monoclinic Rb2TlGaSe6 (Cm, no. 8), using the K2TlGaSe6 cell parameters | PET-OMat-S (machine-learned potential) | lowest optical phonon at the zone centre (negative if imaginary): 21.22 cm⁻¹
zinc blende Si0.5Ge0.5 | rSCAN | calculated band gap: 0.78 eV [experimental value: Si0.5Ge0.5 (alloy, amorphous): optical gap = 1.45 eV (film, hydrogenated a-Si,Ge:H, about 50 at.% Ge, glow discharge, Tauc plot)]